Simulation summary

Task: estimate the optB88-vdW//rev-vdW-DF2 result for SiH$_2$Cl/NbSi$_2$(10$\bar{1}$2) (Si termination, CH$_3$O precoverage 7.8 nm⁻²) (1.53 nm² surface supercell) (remark: the same calculation in rev-vdW-DF2 missed its lab check on clean surfaces; the surface itself rearranges).
Answer: E$_{form}$ (ref. SiH$_4$(g), HCl(g), H$_2$(g)) -0.76 eV and change in adsorbate binding energy from the clean surface (positive = weakened, negative = strengthened) 0.84 eV

Q: What does optB88-vdW//rev-vdW-DF2 give for SiH$_2$Cl adsorbed on Cl-precovered (9.5 nm⁻²) Si-terminated NiSi$_2$(111) (1.15 nm² surface supercell) (remark: the same calculation in rev-vdW-DF2 missed its lab check on clean surfaces; the surface itself rearranges; the layer rearranges into a higher form than its reference, and a lower one may exist)?
A: The E$_{form}$ (ref. SiH$_4$(g), HCl(g), H$_2$(g)) is -0.32 eV and the change in adsorbate binding energy from the clean surface (positive = weakened, negative = strengthened) is 1.27 eV.